Within r2SCAN+rVV10, TiMoN2 (P-6m2, #187) is found to have a DOS within ~0.2 eV of E_F of 0.283 states/eV per atom and a mean Fermi velocity ⟨v_F⟩ of 2.184 10⁵ m/s.
Within PBE, the (110) surface of TaTiRu2 (P4/mmm) (4.3 Å film) (remark: doubtful) is found to have a DOS within ~0.2 eV of E_F of 0.789 states/eV per atom.